First-principles data

Boltzmann equation in PET-OMat, on a structure that the potential relaxed and DFT didn't predicts that CeSn7O16 in P-42_1m (temperature: 300) has an isotropic average of the lattice thermal conductivity κ_l at 300 K from MLP-based BTE calculations of 8.31 W m-1 K-1, a BTE-calculated κ_latt in the direction of easiest heat flow at 300 K (ML interatomic potential) of 8.55 W m-1 K-1, a LTC in the most thermally resistive direction at 300 K from the phonon Boltzmann equation with MLIP force constants of 7.82 W m-1 K-1, a lattice thermal conductivity anisotropy ratio κ_max/κ_min at 300 K (BTE, machine-learned potential) of 1.09, a mean lattice contribution to the thermal conductivity at 300 K with all elements monoisotopic (Boltzmann equation, machine-learnt potential) of 8.49 W m-1 K-1 and an average fractional linewidth Γ/ω at T = 300 K from the phonon BTE with an ML potential of 1.35 %.

Boltzmann equation in PET-MAD, on a structure that the potential relaxed and DFT didn't gives KZnAlAs2 in I-4m2 (temperature: 300) an isotropic average of the lattice thermal conductivity κ_l at 300 K from MLP-based BTE calculations of 3.28 W m-1 K-1, a BTE-calculated κ_latt in the direction of easiest heat flow at 300 K (ML interatomic potential) of 4.38 W m-1 K-1, a LTC in the most thermally resistive direction at 300 K from the phonon Boltzmann equation with MLIP force constants of 1.08 W m-1 K-1, a lattice thermal conductivity anisotropy ratio κ_max/κ_min at 300 K (BTE, machine-learned potential) of 4.05, a mean lattice contribution to the thermal conductivity at 300 K with all elements monoisotopic (Boltzmann equation, machine-learnt potential) of 3.30 W m-1 K-1 and an average fractional linewidth Γ/ω at T = 300 K from the phonon BTE with an ML potential of 2.14 %.

Boltzmann equation in PET-MAD, on a structure that the potential relaxed and DFT didn't gives indium nitride (InN) in F-43m (temperature: 300) an isotropic average of the lattice thermal conductivity κ_l at 300 K from MLP-based BTE calculations of 112.20 W m-1 K-1, a BTE-calculated κ_latt in the direction of easiest heat flow at 300 K (ML interatomic potential) of 112.20 W m-1 K-1, a LTC in the most thermally resistive direction at 300 K from the phonon Boltzmann equation with MLIP force constants of 112.20 W m-1 K-1, a lattice thermal conductivity anisotropy ratio κ_max/κ_min at 300 K (BTE, machine-learned potential) of 1.00, a mean lattice contribution to the thermal conductivity at 300 K with all elements monoisotopic (Boltzmann equation, machine-learnt potential) of 113.27 W m-1 K-1 and an average fractional linewidth Γ/ω at T = 300 K from the phonon BTE with an ML potential of 0.23 %. As measured, InN (P63mc) has a thermal conductivity of 1.2 W/(cm K).

Boltzmann equation in PET-MAD, on a structure that the potential relaxed and DFT didn't predicts that MgNb2O4 in Pnnm (temperature: 300) has an isotropic average of the lattice thermal conductivity κ_l at 300 K from MLP-based BTE calculations of 27.58 W m-1 K-1, a BTE-calculated κ_latt in the direction of easiest heat flow at 300 K (ML interatomic potential) of 41.90 W m-1 K-1, a LTC in the most thermally resistive direction at 300 K from the phonon Boltzmann equation with MLIP force constants of 9.00 W m-1 K-1, a lattice thermal conductivity anisotropy ratio κ_max/κ_min at 300 K (BTE, machine-learned potential) of 4.66, a mean lattice contribution to the thermal conductivity at 300 K with all elements monoisotopic (Boltzmann equation, machine-learnt potential) of 28.02 W m-1 K-1 and an average fractional linewidth Γ/ω at T = 300 K from the phonon BTE with an ML potential of 0.63 %.